Calculated properties

Calculations on a substitutional P impurity at the B site (P(B)) in Mo3B2 [P4/mbm] (substituted fraction x = 1/12) with DFT-r2SCAN yield a lattice constant a of 6.047 Å, a lattice constant c of 3.165 Å, a mean distance from the doped site to its nearest neighbour of 2.112 Å and a change in volume per atom of 1.831 %.